Calculations on SnSi4Ge4C (Cm) (+1.5% biaxial strain in the (100) plane) with PBEsol yield a calculated band gap of 0.0 eV. Calculations on K2Li2P2Sr (R-3m, No. 166) (-1% isotropic strain within the (0001) plane) with HSE12s yield a calculated band gap of 0.0 eV. With HSE06, we obtain for BiInNa (P1, No. 1) a calculated band gap of 0.0 eV. Calculations on C16H4Br4N4 (P-1, No. 2) with CAM-B3LYP+SOC yield a calculated band gap of 4.8 eV.